DFT results

According to r²SCAN, the (10-10) surface of rhombohedral sodium holmium sulfide (NaHoS2) (space group R-3m) (4.5 Å thin film) (remark: not the ground state; doubtful: the cell isn't fully relaxed) has a maximum atom-resolved spin moment of 3.929 μ_B. At the r²SCAN level, a palladium atom occupying a copper lattice site in stannite CdCu2GeTe4 (1 in every 8 substituted) shows a ΔE_sub of 0.3 eV. At the v2-sregTM level, orthorhombic Mg-Cd-Sc-Ta compound Mg2CdSc3Ta3 (space group Fmm2) (remark: doubtful: the average over energy may be far from the value at the Fermi level itself, and can even change the other way) shows an electronic DOS in a window of about ±0.4 eV centered on the Fermi energy of 0.645 states/eV per atom. According to HSE06, the (11-20) surface of rhombohedral palladium nickel germanide (Pd2NiGe4) (space group R-3m) (9.6 Å thin film) has a theoretical band gap Eg of 0.0 eV. At the MACE-MPA-0 (machine-learned potential) level, hexagonal Mg-La-Pd-Au compound Mg3La3PdAu2 (space group P-62m) shows a single-crystal elastic constant C44 of 32.80 GPa, a νH of 0.340, a longitudinal sound speed in the polycrystalline material of 3.477 km/s, a transverse wave speed cT in a polycrystalline solid of 1.713 km/s and a θD^el of 195.0 K. According to PBEsol, a silver atom occupying a magnesium lattice site in tetragonal Mg-Sc-Ru compound MgSc3Ru2 (space group P4/mmm) (doped with 11.1% silver) has an electronic DOS in a window of about ±0.4 eV centered on the Fermi energy of 0.589 states/eV per atom. At the HSE06 level, tetragonal Pt-Ni-Au-Ga compound PtNiAuGa (space group P4mm) shows a theoretical band gap Eg of 0.0 eV. According to PBEsol, the (11-20) surface of rhombohedral Ti-Ir-Rh-Al compound TiIr2RhAl4 (space group R-3m) (8.5 Å thin film) (remark: not the ground state) has a magnetic moment per atom of 0.0 Bohr magnetons per atom.